Calculated properties

K2SICl3Br2 (Fmm2) by r2SCAN → CBM effective mass 0.43 m0
atokite (Pd3Sn) by SevenNet-0 (machine-learned potential) → ω_max(Γ) of the simulation cell 177.5 cm⁻¹
Ba4Pd2CuAuP4 (Imm2) by HSE06 → calculated band gap 0.00 eV
TaPd6Sn (P4/mmm) by r2SCAN+rVV10 → heat of formation -0.51 eV per atom
Zr3ScAg4 (I4mm) by PBEsol → cell volume per atom 19.3 A^3/atom
La3Zn2Sn (P4/mmm), in the unit cell of La3Zn2Al by HSE06 → calculated band gap 0.00 eV
ScNbO4 (C2/m), +1.6% isotropic strain within the (001) plane by r2SCAN → lowest optical-branch frequency at the BZ center (negative for an imaginary mode) 34.73 cm⁻¹
MnFeZn4 (P4/mmm), uniaxial strain ∥ [100]: +1.6%, transverse dimensions constant by PBEsol+DMFT → largest local d moment surviving at long times in the paramagnet 3.211 Bohr magnetons, maximum equal-time d-shell moment 3.411 Bohr magnetons
PdCo2Sn4 (R-3m) by LDA → cell volume per atom 18.2 A^3/atom
HfPtGe (P63mc) by PBEsol (remark: without LO-TO splitting) → highest Γ-point phonon frequency 218 cm⁻¹
Ti4WIn3 (P4/mmm) by r2SCAN → phonon-limited in-plane resistivity ρab at 300 K 58.96 micro-ohm cm, c-axis ρe-ph at 300 K 943.8 micro-ohm cm, electron-phonon mass enhancement parameter λ 0.610, mean free path le of conduction electrons at 300 K 2.780 nm
GaAlBAs3 (P3m1) by r2SCAN → CBM effective mass 0.12 m0
Sc4As3N (Pm-3m) by LDA (remark: doubtful: it includes the strain energy of another functional's geometry) → ΔE_mix vs. Fm-3m ScN and Fm-3m ScAs 364.7 meV atom⁻¹
YTaSb (P4/nmm) by vdW-DF3-opt1 → heat of formation -0.59 eV per atom
Li2TiN2 (P-3m1) by DD-RSH-CAM → calculated band gap 2.21 eV
CsZnAs (C2/m), at 1 GPa by PBEsol → lowest optical-branch frequency at the BZ center (negative for an imaginary mode) 38.14 cm⁻¹
Co2PdPt5 (I4/mmm), +1.2% uniaxial strain along [001] by MS0 → total magnetic moment per atom 0.79 Bohr magnetons per atom
ScKF4 (P4/mmm), on the lattice of ScAgF4 by r2SCAN → lowest optical-branch frequency at the BZ center (negative for an imaginary mode) 162.7 cm⁻¹, average electronic part of the relative permittivity 2.406, long-wavelength refractive index n∞ averaged over polarisation directions 1.551, birefringence (ne − no) -0.052
Ga4AlP3As2 (R3m) by HSE06 → calculated Eg (direct) 2.048 eV
ScAlBi2O6 (Cm) by r2SCAN+D3(BJ) (remark: doubtful: the cell and its end members may not have kept one structure) → ΔE_mix vs. C2/m ScBiO3 and C2/m AlBiO3 21.42 meV atom⁻¹
Ti2Nb4C3 (P-3m1) by vdW-DF3-opt1 → cell volume per atom 13.5 A^3/atom
Nb2Zn (P4/nmm) by PET-OMAD-S (machine-learned potential) → c44 8.44 GPa, VRH Poisson's ratio 0.440, longitudinal acoustic velocity (polycrystalline average) 4.309 km s⁻¹, shear sound speed (polycrystalline) 1.411 km s⁻¹, elastic Debye temperature θD 187.3 K
Ga2Sc3N5 (R3m) by HSE06 → calculated Eg (direct) 3.342 eV
H4SnAs2F2 (C2/m) by r2SCAN+rVV10 (remark: doubtful: it includes the strain energy of another functional's geometry) → heat of formation -0.62 eV per atom